{"formula": "orthorhombic Cu2ZnSiS4", "case": "Ta-for-Cu substitution (Ta_Cu), 12.5% Ta", "xc": "DFT-PBEsol", "remark": "doubtful: the moment doesn't fit the electron count, so bands are partly filled on this k-mesh", "calculated maximum bandgap in the neighbourhood of the Fermi energy [eV]": 0.719, "calculated E_gap (HOMO-LUMO) [eV]": 0.000, "lab value": "undoped Cu2ZnSiS4 (orthorhombic, wurtzite-derived, Pmn21): band gap 3.04 eV"}
{"formula": "monoclinic Mg5In2Ga", "sg": "C2/m, no. 12", "case": "neutral vacant Ga site (Va_Ga), 32-atom cell, from the pure elements", "xc": "DFT-HSE06", "remark": "doubtful: it includes the strain energy of another functional's geometry", "defect formation energy [eV]": 1.47}
{"formula": "tetragonal Li2SnF6", "sg": "P4_2/mnm, no. 136", "case": "(001) slab, 18.4 Å film", "xc": "MS-PBEl", "remark": "doubtful: it includes the strain energy of another functional's geometry", "γ_surf [J/m²]": 0.18}
{"formula": "orthorhombic Pd5AgAu2", "sg": "Cmmm, no. 65", "xc": "DFT-PBEsol", "longitudinal wave velocity of the polycrystalline aggregate [km s⁻¹]": 4.269, "polycrystalline transverse sound velocity [km s⁻¹]": 1.933, "Θ_D (elastic) [K]": 261.0}
{"formula": "monoclinic BaCaCuO3", "sg": "C2/m, no. 12", "xc": "SevenNet-l3i5 (machine-learned potential)", "modulus of rigidity (Hill average) [GPa]": 45.23, "aggregate Young's modulus Y (VRH) [GPa]": 116.3, "Poisson's ratio (Hill)": 0.285, "longitudinal wave velocity of the polycrystalline aggregate [km s⁻¹]": 5.334, "polycrystalline transverse sound velocity [km s⁻¹]": 2.923, "Θ_D (elastic) [K]": 392.5}
{"formula": "tetragonal ZrNb3C2N2", "sg": "P4/mmm, no. 123", "xc": "DFT-PBEsol", "minimum optical phonon frequency ω_min at the Γ point (imaginary modes negative) [cm⁻¹]": 135.4}
{"formula": "triclinic In2Al10P4Bi3As5", "sg": "P1, no. 1", "xc": "DFT-PBEsol", "density [g/cc]": 4.539, "mean NN distance [Å]": 2.458, "lattice parameter a [Å]": 8.256, "unit-cell parameter b [Å]": 9.208, "lattice constant c [Å]": 9.225, "average bond length from Bi to its 4 closest atoms [Å]": 2.699}
{"formula": "trigonal Ta3NbV2C6", "sg": "P3m1, no. 156", "case": "Mn-for-vanadium substitution (Mn_V) (site 2 of 2), 1 in 8", "xc": "DFT-r2SCAN", "remark": "doubtful", "ΔE_sub [eV]": 1.60}
{"formula": "rhombohedral Hf3Pd4", "sg": "R-3, no. 148", "case": "neutral Hf on the Pd site (Hf_Pd) (14-fold site), 28-atom cell", "xc": "DFT-HSE06", "mean density of states in a window of roughly ±0.4 eV centred on E_F [states/eV per atom]": 0.583}
{"formula": "monoclinic Ga2Al6P6BiSb", "sg": "Cm, no. 8", "xc": "DFT-PBEsol", "heat of formation [eV atom⁻¹]": -0.31}
{"formula": "GeSi4C2", "sg": "Cm", "case": "Al substituting for Si (site 5 of 8), 1 in 24", "xc": "r2SCAN+SOC", "mean density of states in a window of roughly ±0.4 eV centred on E_F [states/eV per atom]": 0.175}
{"formula": "orthorhombic Ag2SiTe3", "sg": "Cmc2_1, no. 36", "case": "(010) slab, 7.6 Å film", "xc": "mTASK", "calculated band gap [eV]": 1.82}
{"formula": "orthorhombic BaNi2Cu3", "sg": "Cmcm, no. 63", "xc": "vdW-DF-cx", "mean density of states in a window of roughly ±0.4 eV centred on E_F [states/eV per atom]": 0.767}
{"formula": "triclinic ZnAs2F12", "sg": "P-1, no. 2", "xc": "rVV10", "electron band mass [m_0]": 0.75}
{"formula": "Pd3Se2", "sg": "R32", "case": "(0001) surface, 5.2 Å film", "xc": "DFT-HSE06", "remark": "doubtful: it includes the strain energy of another functional's geometry", "γ_surf [J/m²]": 1.03}
{"formula": "monoclinic Cd2Zn3Te5", "sg": "Cm, no. 8", "xc": "DFT-HSE06", "calculated maximum bandgap in the neighbourhood of the Fermi energy [eV]": 1.836, "calculated E_gap (HOMO-LUMO) [eV]": 1.836, "lab value": "Cd0.4Zn0.6Te (alloy, zincblende, F-43m): optical gap 1.7 eV (film, direct, thermally evaporated, annealed at 400 C in Ar, UV-VIS-NIR spectroscopy)"}